First-principles data

gaseous GeCpCl3, name: trichloro(cyclopentadienyl)germane by binary-encounter-Bethe (BEB) theory on Hartree-Fock orbitals with an ωB97M-V threshold (remark: not checked against measurements) → electron-impact ionization rate coefficient (Maxwellian electrons, kT = 2 eV) 4.8e-16 m³/s, electron-impact ionization rate coefficient (Maxwellian electrons, kT = 3 eV) 4e-15 m³/s, electron-impact ionization rate coefficient (Maxwellian electrons, kT = 5 eV) 2.7e-14 m³/s, electron-impact ionization rate coefficient (Maxwellian electrons, kT = 10 eV) 1.5e-13 m³/s
gaseous ZnEt(OEt), name: ethoxo(ethyl)zinc by binary-encounter-Bethe (BEB) theory on Hartree-Fock orbitals with an ωB97M-V threshold (remark: not checked against measurements) → electron-impact ionization rate coefficient (Maxwellian electrons, kT = 2 eV) 3.2e-16 m³/s, electron-impact ionization rate coefficient (Maxwellian electrons, kT = 3 eV) 2.6e-15 m³/s, electron-impact ionization rate coefficient (Maxwellian electrons, kT = 5 eV) 1.8e-14 m³/s, electron-impact ionization rate coefficient (Maxwellian electrons, kT = 10 eV) 9.6e-14 m³/s
gaseous RuCl2(CO), name: carbonyldichlororuthenium by binary-encounter-Bethe (BEB) theory on Hartree-Fock orbitals with an ωB97M-V threshold (remark: not checked against measurements; Hartree-Fock's electronic state may differ from DFT's) → electron-impact ionization rate coefficient (Maxwellian electrons, kT = 2 eV) 2.2e-16 m³/s, electron-impact ionization rate coefficient (Maxwellian electrons, kT = 3 eV) 2.1e-15 m³/s, electron-impact ionization rate coefficient (Maxwellian electrons, kT = 5 eV) 1.5e-14 m³/s, electron-impact ionization rate coefficient (Maxwellian electrons, kT = 10 eV) 8.4e-14 m³/s
gaseous GeO, name: germanium monoxide by binary-encounter-Bethe (BEB) theory on Hartree-Fock orbitals with an ωB97M-V threshold (remark: not checked against measurements) → electron-impact ionization rate coefficient (Maxwellian electrons, kT = 2 eV) 1e-16 m³/s, electron-impact ionization rate coefficient (Maxwellian electrons, kT = 3 eV) 9.6e-16 m³/s, electron-impact ionization rate coefficient (Maxwellian electrons, kT = 5 eV) 6.6e-15 m³/s, electron-impact ionization rate coefficient (Maxwellian electrons, kT = 10 eV) 3.4e-14 m³/s
gaseous ReS, name: rhenium monosulfide by binary-encounter-Bethe (BEB) theory on Hartree-Fock orbitals with an ωB97M-V threshold (remark: not checked against measurements; Hartree-Fock's electronic state may differ from DFT's; a ground state's spin is unsure) → electron-impact ionization rate coefficient (Maxwellian electrons, kT = 2 eV) 8.2e-16 m³/s, electron-impact ionization rate coefficient (Maxwellian electrons, kT = 3 eV) 4.8e-15 m³/s, electron-impact ionization rate coefficient (Maxwellian electrons, kT = 5 eV) 2.3e-14 m³/s, electron-impact ionization rate coefficient (Maxwellian electrons, kT = 10 eV) 9.3e-14 m³/s
gaseous GeMe2Et, name: ethyldimethylgermanium by binary-encounter-Bethe (BEB) theory on Hartree-Fock orbitals with an ωB97M-V threshold (remark: not checked against measurements) → electron-impact ionization rate coefficient (Maxwellian electrons, kT = 2 eV) 7.7e-16 m³/s, electron-impact ionization rate coefficient (Maxwellian electrons, kT = 3 eV) 4.4e-15 m³/s, electron-impact ionization rate coefficient (Maxwellian electrons, kT = 5 eV) 2.4e-14 m³/s, electron-impact ionization rate coefficient (Maxwellian electrons, kT = 10 eV) 1.1e-13 m³/s
gaseous Rh(SiH3)(CO)3, name: tricarbonyl(silyl)rhodium by binary-encounter-Bethe (BEB) theory on Hartree-Fock orbitals with an ωB97M-V threshold (remark: not checked against measurements; Hartree-Fock's electronic state may differ from DFT's) → electron-impact ionization rate coefficient (Maxwellian electrons, kT = 2 eV) 4.8e-16 m³/s, electron-impact ionization rate coefficient (Maxwellian electrons, kT = 3 eV) 3.4e-15 m³/s, electron-impact ionization rate coefficient (Maxwellian electrons, kT = 5 eV) 2.1e-14 m³/s, electron-impact ionization rate coefficient (Maxwellian electrons, kT = 10 eV) 1.1e-13 m³/s
gaseous Ga(NCO), name: (isocyanato)gallium by binary-encounter-Bethe (BEB) theory on Hartree-Fock orbitals with an ωB97M-V threshold (remark: not checked against measurements) → electron-impact ionization rate coefficient (Maxwellian electrons, kT = 2 eV) 1.6e-16 m³/s, electron-impact ionization rate coefficient (Maxwellian electrons, kT = 3 eV) 1.4e-15 m³/s, electron-impact ionization rate coefficient (Maxwellian electrons, kT = 5 eV) 8.9e-15 m³/s, electron-impact ionization rate coefficient (Maxwellian electrons, kT = 10 eV) 4.6e-14 m³/s